Computed values

When GdBi11Ge12Te36 [C2] is calculated with r2SCAN+rVV10 (remark: the magnetic order is undecided), the magnetization M is 0.12 μB/atom. We ran r²SCAN on the (010) surface of LaIr2InN [Cmcm] and found that its surface formation energy is 1.16 J/m2. When monoclinic Ba3BiO5 [P21/c, no. 14] is calculated with HSE06, the computed smallest direct gap is 1.55 eV and the computed energy gap including spin-orbit interaction is 0.75 eV. We ran PBEsol on orthorhombic TaAlGe [Cmcm, no. 63] and found that its D_calc is 9.68 g/cc, its ΔE vs. competing phases is 138 meV per atom and its electronic DOS g(E_F) is 0.28 per eV per atom. When Ag2AuF [R3m] is calculated with r²SCAN, the D_calc is 11.56 g/cc and the ΔE vs. competing phases is 107 meV per atom. When orthorhombic ZnIn2SnN4 [Pmn21, no. 31] is calculated with r2SCAN+rVV10, the D_calc is 6.77 g/cc, the ΔE vs. competing phases is 6 meV per atom and the cohesive energy (E_coh) is 3.83 eV/atom. When tetragonal LaFeOsSi2 [I-4m2, no. 119] (spin-paired calculation) is calculated with r²SCAN, the atomic volume is 17.2 Å3/atom. We ran HSE06 on rhombohedral GaAlO3 [R32, no. 155] and found that its ion-clamped dielectric constant is 3.42, its min ω_opt(Γ) is 198 1/cm and its max. Gamma-point phonon frequency (incl. LO/TO splitting) is 819 1/cm.